DFT results

Crystal & Space group & System & Theory & Density of states within about 0.4 eV of the Fermi energy [states/eV per atom] \\
\hline
Hf$_5$Nb$_3$CN$_7$ & Pm & - & r2SCAN+SOC & 0.367 \\
SnSi$_5$ & P3m1 & substitutional B impurity at the Si site (site 1 of 10), 1 of 30 replaced & LDA & 0.080 \\